Simulation summary

SrAu2 [P6/mmm, no. 191], on the lattice of BaAu2 | PET-OMat-S (machine-learned potential) | G_VRH: 12.75 GPa | VRH Young's modulus: 34.09 GPa | C11: 72.31 GPa | C12: 52.83 GPa | C13: 12.85 GPa | C33: 43.11 GPa
ordered NaSr0.5Ca0.5MgSiN3 [C2, no. 5] | DFT (LDA) (remark: doubtful: it includes the strain energy of another functional's geometry) | heat of formation: -1.35 eV atom⁻¹
Tl2RbAsF6 [Fm-3m, no. 225], on the lattice of Cs2RbAsF6 | G0W0+BSE | median of the energy distribution of optical transitions: 7.238 eV
MgTiZnGa [Pmmm, no. 47] | DFT (r2SCAN) | average volume per atom: 16.0 Å3/atom
high-pressure clinoenstatite (MgSiO3) [C2/c], +2% biaxial strain in the (100) plane, other dimensions held | DD-RSH-CAM | E_onset (α = 10 μm⁻¹): 10.03 eV | optical reflectivity at a wavelength of 589 nm: 4.490 % | real refractive index (589 nm): 1.538 | optical extinction coefficient at a wavelength of 589 nm: 0.000 | real refractive index (193 nm): 1.615 | optical extinction coefficient at a wavelength of 193 nm: 0.000 [experiment: unstrained MgSiO3 (clinoenstatite): refractive index = 1.66 (at 589 nm, single value)]
Zr2AuNiCu2In2 [P-4m2, no. 115] | HSE12s+SOC | electronic DOS in a window of about ±0.2 eV centered on the Fermi energy: 0.196 states/eV per atom
Mn2Rh3Ge [P-3m1], at 6 GPa | DFT (LDA) | net magnetic moment μ: 1.47 μB/atom
La2AgSi2 [C2/m] | vdW-DF-cx | electronic DOS in a window of about ±0.2 eV centered on the Fermi energy: 0.611 states/eV per atom
Co2PdCu2 [C2/m, no. 12], spins up-up-down | DFT (PBEsol) | net magnetic moment μ: 0.25 μB/atom
Rh2Cu3Pt3 [C222] | DFT (PBEsol) | electronic DOS in a window of about ±0.2 eV centered on the Fermi energy: 1.229 states/eV per atom | G_VRH: 83.23 GPa | VRH Young's modulus: 224.1 GPa | polycrystalline Poisson's ratio ν (Hill average): 0.346 | polycrystalline P-wave velocity: 4.823 km/s | transverse wave speed cT in a polycrystalline solid: 2.341 km/s
ordered Cs0.5Rb0.5Te0.5Se0.5 [P3m1, no. 156] | MS1 | average volume per atom: 48.4 Å3/atom
Ti3NbRu2 [P4/mmm, no. 123] | r²SCAN-L | heat of formation: -0.51 eV atom⁻¹